First-principles data

r2SCAN+rVV10 predicts that amorphous Ga27Ge18Se55 (remark: a learned potential made the glass) has a density of 4.790 g/cm³, a Young's modulus of 33.7 GPa, a mean coordination of 3.15, a mean bond length of 2.485 Å and a formation energy of -0.422 eV/atom. r2SCAN+rVV10 gives melt-quenched amorphous Si0.78B0.22O1.351N0.359 (remark: a learned potential made the glass) a density of 2.318 g/cm³, a Young's modulus of 84.1 GPa, a mean coordination of the cations of 3.74, a mean bond length of 1.607 Å and a formation energy of -2.39 eV/atom.